Simulation summary

When AgSn2 (Fm-3m, no. 225) (+1.6% biaxial strain parallel to (111)) is calculated with DFT-PBEsol (remark: doubtful), the energy difference ΔE with respect to the unstrained lattice is 0.515 meV/atom. When MgGeN2 (R-3m, no. 166) (under uniaxial strain of +1% in the [11-20] direction) is calculated with DFT-PBEsol, the energy difference ΔE with respect to the unstrained lattice is 1.082 meV/atom and the uniaxial stress (tension positive) is 3.787 GPa. We ran PET-MAD-S 1.6+D3(BJ) (machine-learned potential) on CsRbH4N2 (Pm, no. 6) (-3% biaxial strain parallel to (001)) and found that its energy difference ΔE with respect to the unstrained lattice is 2.099 meV/atom and its direction-averaged in-plane stress σip (positive for tension) is -0.720 GPa. We ran DFT-r2SCAN on rock-salt SrSe (Fm-3m, no. 225) (biaxially strained by -3.6% in the (001) plane, cell otherwise fixed) and found that its energy difference ΔE with respect to the unstrained lattice is 35.03 meV/atom and its direction-averaged in-plane stress σip (positive for tension) is -5.482 GPa. We ran DFT-PBEsol on Zn2HfO4 (C2/m, no. 12) (-0.5% biaxial strain parallel to (010)) and found that its energy difference ΔE with respect to the unstrained lattice is 0.462 meV/atom and its direction-averaged in-plane stress σip (positive for tension) is -1.167 GPa. When Sr2TaNO3 (Cmcm, no. 63) (biaxially strained by -3.6% in the (010) plane, cell otherwise fixed) is calculated with DFT-PBEsol (remark: doubtful: two programs disagree under PBEsol), the energy difference ΔE with respect to the unstrained lattice is 43.13 meV/atom. We ran optB88-vdW on AlSb (F-43m, no. 216) (+2.25% shear deformation between [110] and [001]) and found that its energy difference ΔE with respect to the unstrained lattice is 1.813 meV/atom and its shearing stress (τ) is 0.854 GPa. When KCuO (I4/mmm, no. 139) (biaxially strained by +3% in the (001) plane, cell otherwise fixed) is calculated with DFT-r2SCAN, the energy difference ΔE with respect to the unstrained lattice is 9.226 meV/atom and the direction-averaged in-plane stress σip (positive for tension) is 2.323 GPa.